compound; case; theory; remark; result
Si(100)(2×1)-H, one H atop each dimer atom; "etch step (*Si)Si(OH)3 + H2O(g) → *SiH + Si(OH)4(g) (H2O breaking the last Si-Si back bond; once the site has reacted with 2 H2O), 1.18 nm² surface cell"; ωB97M-V//r²SCAN+rVV10; not checked against measurements; "reactant adsorption energy before reaction (negative means binding) -0.43 eV; overall reaction energy, separated reactants to separated products -1.09 eV; energy of reaction from the isolated reactants to the adsorbed products, without desorption -1.51 eV; product desorption energy 0.41 eV"
hydroxylated α-cristobalite SiO₂(101) with 4.9 single silanols per nm²; "reaction Ge-O-H* + HfCl4 → Ge-O-HfCl3* + HCl (next cycle's ligand exchange; following O-H* + GeCl4 → O-GeCl3* + HCl and then O-GeCl3* + H2O → O-GeCl2(OH)* + HCl and then O-GeCl2(OH)* + H2O → O-GeCl(OH)2* + HCl and then O-GeCl(OH)2* + H2O → O-Ge(OH)3* + HCl; the grafted Ge is bonded to one O of the surface), 1.63 nm² surface cell"; rev-vdW-DF2//r²SCAN+rVV10; not checked against measurements; "reactant adsorption energy (negative if bound) -1.18 eV; reaction energy ΔE, separated reactants → separated products -0.17 eV; best-site reaction energy including product desorption, from separated reactants to separated products (best of the sites found) -0.44 eV; energy of reaction from isolated reactants to adsorbed products, before any product desorbs -0.58 eV; desorption energy of the gaseous product 0.41 eV"